Computed values

With r2SCAN+rVV10, we obtain for GeSc4STe6 in P-3m1 a formation enthalpy of -1.24 eV/atom.
Calculations on Ba3SiO5 in P-43m with DFT-r2SCAN yield an electron effective mass of 0.43 m0.
With DFT-PBEsol, we obtain for HfPd3Zn2 in P4/mmm a density of electronic states g(E) within roughly 0.4 eV on either side of the Fermi level of 0.437 states/eV per atom and a Γ-point frequency of the computational cell's topmost phonon branch of 199.4 cm⁻¹.
Calculations on Al2Ga3BP6 in Pmm2 with DFT-r2SCAN yield a reciprocal of the direction-averaged inverse hole effective mass of 0.304 m0.
Calculations on H4PF in P-43m with r2SCANh yield a calculated bandgap energy of 6.50 eV.
Calculations on Fe8Co2SnGe in I4/mmm with DFT-PBEsol yield a c13 of 174.2 GPa, a c33 of 283.6 GPa, a c44 of 105.4 GPa, a maximum spin magnetic moment on a single atom of 2.666 μ_B, a VRH Poisson's ratio of 0.325 and a polycrystalline longitudinal sound velocity of 5.851 km/s.
Calculations on Ca2PtAu3 in R-3m (on the lattice of Ca2PtNi3) with r2SCAN+SOC yield a density of electronic states g(E) within roughly 0.2 eV on either side of the Fermi level of 0.441 states/eV per atom.
Calculations on Tl2CdF4 in I4/mmm with EV93 (remark: doubtful) yield a reciprocal of the direction-averaged inverse hole effective mass of 1.767 m0.
Calculations on sphalerite ZnSe (+1.12% shear strain between [110] and [001]) with DFT-HSE06 yield a calculated minimum direct band gap of 2.401 eV. Measurements on unstrained ZnSe (F-43m) find a band gap of 2.8 eV (0 K).
With DFT-PBEsol, we obtain for W2VSi6 in Fmmm a Debye temperature (elastic) of 637.7 K.
Calculations on SrAgZn2Ga in Imm2 with DFT-PBEsol yield a polycrystalline longitudinal sound velocity of 3.639 km/s, an isotropic aggregate VS of 1.698 km/s and a Debye temperature (elastic) of 208.2 K.
Calculations on SrCa2As2 in P-3m1 (+1.2% biaxial strain in the (0001) plane) with DFT-PBEsol yield a strain-induced change in total energy of 1.686 meV atom⁻¹ and a half-trace of the in-plane stress tensor (compression negative) of 0.754 GPa.
With DFT-PBEsol, we obtain for Y4Ti4Sn3Ge in I4mm a density of electronic states g(E) within roughly 0.4 eV on either side of the Fermi level of 1.101 states/eV per atom, a spin polarisation near the Fermi level of -2.77 % and a maximum spin magnetic moment on a single atom of 0.169 μ_B.
With rMS-RPBEl, we obtain for Sr2CuO3 in Immm (+2% biaxial strain in the (010) plane, other dimensions held) a density of electronic states g(E) within roughly 0.2 eV on either side of the Fermi level of 0.124 states/eV per atom, a strain-induced change in total energy of 6.811 meV atom⁻¹ and a half-trace of the in-plane stress tensor (compression negative) of 3.842 GPa.
With DFT-PBEsol, we obtain for Ta2NbCN2 in Ama2 (on the lattice of Ta2VCN2) a resistivity ρ at 300 K of 20.4 uOhm cm.
With MACE-MPA-0 (machine-learned potential), we obtain for MgAl2TiO6 in R3 (-1.2% uniaxial strain along [0001]) a strain-induced change in total energy of 1.197 meV atom⁻¹ and a uniaxial stress σ (positive in tension) of -3.322 GPa.
Calculations on SnGe5Si2 in Cmm2 (+4.5% biaxial strain in the (001) plane, other dimensions held) with DFT-PBEsol yield a density of electronic states g(E) within roughly 0.2 eV on either side of the Fermi level of 0.051 states/eV per atom, a strain-induced change in total energy of 42.01 meV atom⁻¹ and a half-trace of the in-plane stress tensor (compression negative) of 5.737 GPa.
With vdW-DF2, we obtain for Ag2Sn3 in P-3m1 a c33 of 36.54 GPa, a c44 of 1.89 GPa, a VRH Poisson's ratio of 0.474, a polycrystalline longitudinal sound velocity of 2.298 km/s, an isotropic aggregate VS of 0.510 km/s and a Debye temperature (elastic) of 56.35 K.
Calculations on AlB4N3P2 in R3m (-2% biaxial strain in the (0001) plane) with GFN1-xTB (tight binding) yield a volume per atom of 9.2 Å³/atom.
With DFT-PBEsol, we obtain for Sc4La3BiO12 in P1 (+1% biaxial strain in the (001) plane) a calculated minimum direct band gap of 3.336 eV.
With DFT-PBEsol, we obtain for BaAg2As2 in I4/mmm a density of electronic states g(E) within roughly 0.2 eV on either side of the Fermi level of 0.415 states/eV per atom.
With evGW0@r2SCAN, we obtain for Cs2SnHgBr6 in R-3 (+3.6% biaxial strain in the (0001) plane, other dimensions held) a calculated bandgap energy of 1.33 eV.
With PET-OMat-S (machine-learned potential), we obtain for FePt2In in P4/mmm (remark: not the ground state) a c44 of 53.45 GPa, a VRH Poisson's ratio of 0.396, a polycrystalline longitudinal sound velocity of 3.824 km/s, an isotropic aggregate VS of 1.585 km/s and a Debye temperature (elastic) of 211.9 K.
Calculations on Pt2AuAl in P4/mmm (on the lattice of Pt2CuAl) with DFT-HSE06 yield a calculated bandgap energy of 0.00 eV.